Simulation summary

Calculations on Mg6As3P [R-3m] with PW91 (remark: doubtful: the cell and its end members may not have kept one structure) yield a formation energy referenced to the Pn3̄m phases of Mg₃P₂ and Mg₃As₂ of 1.178 meV atom⁻¹.